Computed values

Within PBE+U, LiV7O12 in C2/m is found to have a largest spin moment on one atom of 1.900 μB.